Simulation summary

* BaF6SrZn in #163: DFT-r2SCAN mh (∥ ab) 12 m_e, effective hole mass along the crystallographic c axis 6.3 m_e
* AsBrMgS2 in #12: r²SCAN+rVV10 effective mass of holes at an angle of 2° to [101] 0.93 m_e, m*h,b 1.8 m_e, effective mass of holes at an angle of 13° to [10−1] 7.1 m_e
* LiO7P2W in #4: r²SCAN+U mh* (2° from a*) 11 m_e, m*h,b 13 m_e, hole effective mass at 2° from the c axis 26 m_e
* C8H4Br6 in P21/c: r²SCAN+rVV10 m*h,b 1.5 m_e, mh* along [10−1] 2.2 m_e, mh* (22° from a*) 8.6 m_e
* Al2ClISe2 in #8: r²SCAN+rVV10 m*h,b 0.29 m_e, effective hole mass along the crystallographic c axis 4.5 m_e
* CuMg14AlO16 in Pmmm: DFT-r2SCAN hole effective mass along [100] 1.4 m_e
* C36H30Cl4O2P2Ti in #2: r²SCAN+rVV10 valence-band hole effective mass at an angle of 4° to a 7.8 m_e, hole effective mass at 8° from the b axis 33 m_e
* AsSSe in #4: r²SCAN+rVV10 hole effective mass along [100] 0.48 m_e, mh* (⊥ ab plane) 1.9 m_e, m*h,b 2.5 m_e
* Y2CClF in P3m1: r²SCAN+rVV10 mh (∥ ab) 2.6 m_e
* Mn2Se4Zr in #91: DFT-r2SCAN mh (∥ ab) 0.68 m_e, effective hole mass along the crystallographic c axis 3.1 m_e
* AgCl6NaRe in #163: r²SCAN+rVV10 mh (∥ ab) 3.5 m_e, effective hole mass along the crystallographic c axis 3.1 m_e
* C12H8MnN4S2 in #15: r²SCAN+rVV10 m*h,b 46 m_e
* C6H6O2S in #14: r²SCAN+rVV10 mh* along [10−1] 4.5 m_e, mh* (21° from a*) 11 m_e, m*h,b 12 m_e
* Br12CoLa7 in #148: r²SCAN+rVV10 mh (∥ ab) 1.4 m_e, effective hole mass along the crystallographic c axis 4.2 m_e
* Rb2KNa3Br6 in C2/m: r²SCAN+rVV10 effective mass of holes at an angle of 16° to [10−1] 3.2 m_e, m*h,b 3.5 m_e, effective mass of holes at an angle of 26° to [101] 3.6 m_e
* Ba6O12Ru2Zn in #12: DFT-r2SCAN m*h,b 3.2 m_e, valence-band hole effective mass at an angle of 6° to a 5.3 m_e, hole effective mass at 6° from the c* axis 19 m_e
* AuBaH2 in #14: DFT-r2SCAN hole effective mass at 2° from the c axis 1.9 m_e, effective mass of holes in the plane normal to that direction 0.47 m_e
* CaF8Y2 in #123: DFT-r2SCAN mh (∥ ab) 2.5 m_e, effective hole mass along the crystallographic c axis 6.8 m_e
* BO3Pu in #11: DFT-r2SCAN m*h,b 8.4 m_e, effective hole mass along the crystallographic c axis 42 m_e
* RbLiTiSe3 in C2/c: r²SCAN+rVV10 hole effective mass at 14° from the c* axis 0.33 m_e, valence-band hole effective mass at an angle of 14° to a 0.51 m_e, m*h,b 2.2 m_e
* C4H10ClNO3 in #4: r²SCAN+rVV10 m*h,b 22 m_e
* BaCl8H2Mn in #12: r²SCAN+U+rVV10 m*h,b 0.95 m_e, hole effective mass along [100] 7.3 m_e
* Br2Cl3FK6 in #12: r²SCAN+rVV10 m*h,b 1.2 m_e, hole effective mass at 12° from the c axis 13 m_e, mh* (12° from a*) 27 m_e
* MgTi2O5 in C2/c: DFT-r2SCAN hole effective mass at 6° from the c* axis 1.4 m_e, valence-band hole effective mass at an angle of 6° to a 4.4 m_e, m*h,b 5.7 m_e